Simulation summary

r2SCAN gives Rh2PrGe2 (space group #139) an electronic DOS at the Fermi energy of 0.54 per eV per atom.